TeSeO4 (space group Cc) was studied in hybrid DFT (HSE06), where its calculated band gap Eg equals 4.13 eV.